Q: What does DFT-r2SCAN give for La₂Zn₃InAl₄ intermetallic (No. 115)?
A: The reflectance dip wavelength is 490 nm and the reflectance at the dip minimum is 57 %.

Q: What does r2SCAN+rVV10 give for Na4YNp3Se8 (R-3m)?
A: The saturation magnetic polarisation J_s is 0.33 T.

Q: What does DFT-r2SCAN give for Ti3CrRh2 (P4/mmm)?
A: The (ρλ)_max (worst transport axis) is 24.0 ×10⁻¹⁶ Ω m² and the current spin polarization is -9 %.

Q: What does DFT-r2SCAN give for Mg₃Ga₄ intermetallic (No. 71)?
A: The hyperbolic window width is 0.00 eV and the avg. Im ε_inter for λ from 800 to 2500 nm is 67.

Q: What does r2SCAN+rVV10 give for C16H12N2O6Zn (P-1)?
A: The m_h* at 15° from [110] is 20 m_e and the m_h* at 18° from [11̄0] is 26 m_e.

Q: What does DFT-r2SCAN give for Sc₄MnGa₃ intermetallic (No. 166)?
A: The nearest-neighbour bond length d(Sc–Ga) is 2.83 Å and the nearest-neighbour bond length d(Sc–Mn) is 2.92 Å.

Q: What does DFT-r2SCAN give for La2IrGa (P21/m)?
A: The bulk modulus is 60 GPa.

Task: estimate the r2SCAN+U result for Mo₂Si₄O₇(PO₄)₄ (No. 2).
Answer: stiffness matrix element C24 11.3 GPa, stiffness matrix element C25 -1.9 GPa, stiffness matrix element C26 -0.1 GPa, stiffness matrix element C34 11.7 GPa, stiffness matrix element C35 -6.4 GPa and stiffness matrix element C36 -7.1 GPa